First-principles data

ordered Ge₂Sn₀.₅Si₀.₅N₄ in R3m
functional: GGA-PBEsol
B_0: 231 GPa